Calculated properties

Calculations on the Nb_Zr–Ga_Zr center in monoclinic O2Zr (charge +1, spin 1/2, about C1 symmetry, nucleus: Zr with 7 O at 2.04 to 2.31 Å, 2.31 Å from the atom with the most spin) with PBEsol on HSE06 geometries (remark: a lower, rearranged state exists; the isotropic part lacks core polarization) yield a ⁹¹Zr anisotropic hyperfine coupling constant b (A∥ = a + 2b) of 0.38 MHz.